r2SCAN gives Ir6Rh2Fe3 [P-1] a mean Bader charge (Fe) of 0.77 e, a mean Bader charge (Rh) of -0.12 e and a mean Bader charge (Ir) of -0.35 e.

r2SCAN+rVV10 predicts that C9H14N2O6 [P2_1] has a volume of 8.4 Å³ per atom.

r2SCAN+rVV10 predicts that C13H10Ag3As2NO5 [P-1] has a hole mass (at 4° from a) of 2.4 m_e and a hole mass (at 5° from the normal to the ac plane) of 9.7 m_e.

r2SCAN gives NbSnF6 [C2/m] a mean Bader basin volume (Sn) of 20.8 Å³, a mean Bader basin volume (Nb) of 10.7 Å³ and a mean Bader basin volume (F) of 17.3 Å³.

r2SCAN gives Rh5NbMg4 [P4/mmm] a bulk modulus of 133 GPa.

r2SCAN gives Ga2ZnAg [C2/c] an electrons per atom (filled shells, Ga 4p) of 2.4 and a band centre from the Fermi level (filled shells, Ga 4p) of -3.91 eV.

r2SCAN predicts that Ca3Pd2Zn2P4 [P-3m1] has an interband ε2 (3 eV) of 9.4 and an interband ε2 (5 eV) of 8.0.

r2SCAN predicts that TiRhBiO6 [P312] has a reflectance (450 nm) of 25 %, a reflectance (550 nm) of 20 %, a reflectance (633 nm) of 14 % and a reflectance (650 nm) of 12 %.

r2SCAN+U gives Pb2MnAlO8B2 [P2_1/c] a mean Bader basin volume (Pb) of 23.5 Å³, a mean Bader basin volume (Mn) of 8.0 Å³, a mean Bader basin volume (Al) of 3.3 Å³, a mean Bader basin volume (B) of 1.7 Å³ and a mean Bader basin volume (O) of 13.5 Å³.

r2SCAN+U predicts that K3ZnNi2F9 [P-3m1] has a hole mass (in the ab plane) of 9.2 m_e and a hole mass (along c) of 13 m_e.

r2SCAN gives AgCu4Er [F-43m] a unscreened plasma energy of free electrons of 3.88 eV, a lowest plasmon of 10.24 eV, a plasmonic quality −ε1/ε2 at 633 nm of 0.07, a sunlight absorbed by an opaque piece of 35 %, a daylight through a 10 nm film of 24 % and a mean interband ε2 from 800 to 2500 nm of 37.

r2SCAN+rVV10 predicts that NaRb2PBr6 [Fm-3m] has a volume of 31.1 Å³ per atom.

HSE06 predicts that ReNa2Br6 [R-3] has a theoretical least direct gap of 2.86 eV.

r2SCAN gives ErRbO2 [R-3m] a shear modulus of 55.6 GPa, a Young's modulus of 139 GPa, a Poisson ratio of 0.25, a density of 7.12 g/cm³, a hydrostatic bulk modulus of 92.3 GPa and a universal anisotropy index of 0.82.

r2SCAN+U+rVV10 gives FeCO7S [P-1] a mean spins with what they induce (Fe) of 4 μB.

HSE06 predicts that Rb7H5Cl [Cmcm] has a theoretical band gap of 0.00 eV.

r2SCAN predicts that In2ZnAu4Ca [R-3m] has a formation energy of -0.41 eV per atom.

r2SCAN+rVV10 gives RbNa2CuS2 [I4/mmm] an electrons per atom (filled shells, Rb 4p) of 6.0, a band centre from the valence band top (filled shells, Rb 4p) of -11.36 eV, an electrons per atom (filled shells, Cu 3d) of 9.7, a band centre from the valence band top (filled shells, Cu 3d) of -1.54 eV, an electrons per atom (filled shells, S 3p) of 5.3 and a band centre from the valence band top (filled shells, S 3p) of -1.90 eV.

r2SCAN+rVV10 predicts that C6H10N2Na2O10S2Zn [P2_1/c] has an elastic constant (C46) of -1.8 GPa.

HSE06 predicts that Cr2FeCsO8 [C2/m] has a sizes of the largest moments within atomic spheres (Fe) of 4.04 μB.

r2SCAN gives Pd2LaSi2 [P4/nmm] an electrons per atom (filled shells, La 5d) of 2.2, a band centre from the Fermi level (filled shells, La 5d) of -2.62 eV, an electrons per atom (filled shells, La 4f) of 0.2, a band centre from the Fermi level (filled shells, La 4f) of -2.12 eV, an electrons per atom (filled shells, Pd 4d) of 9.2 and a band centre from the Fermi level (filled shells, Pd 4d) of -3.96 eV.

r2SCAN predicts that Na3Ag3HgCl8 [R-3m] has a volume of 23.2 Å³ per atom.

r2SCAN gives TiTcRhGe [F-43m] an electron density of states mass of 8.6 m_e, an effective density of conduction states at 300 K of 6.4e+20 per cm³, a distance to the next conduction band of 0.00 eV, a hole mass of 0.18 m_e, a hole density of states mass of 0.43 m_e and an effective density of valence states at 300 K of 7.1e+18 per cm³.

r2SCAN+rVV10 gives Sr4NCl5 [C2/m] an energy above hull of 89 meV/atom, a cohesive energy of 4.28 eV/atom and a density of 3.25 g/cm³.